When Al3GaP4 (100) [P-43m] is calculated with the study of adsorption in HSE06+D4 (starting from r²SCAN's structures) (remark: at this coverage), the adsorption energy of H by HSE06+D4 is 0.59 eV.

Experimentally, In3CuSe5 (ordered vacancy compound) has a band gap of 1.21 eV. We ran DFT-HSE06 on In3CuSe5 [P1] and found that its theoretical least direct gap is 1.18 eV and its theoretical band gap with spin-orbit coupling is 1.12 eV.